Computed values

r²SCAN+rVV10 run on hydroxylated α-cristobalite SiO₂(101) with 4.9 single silanols per nm², reaction O-SiH2I* + OH → O-SiH2(OH)* + I (ligand's substitution by a radical; following O-H* + SiH2I2 → O-SiH2I* + HI; the grafted Si is bonded to one O of the surface), in-plane supercell area 1.63 nm² finished: Si-O bond length of the newly formed bond in the product = 1.66 Å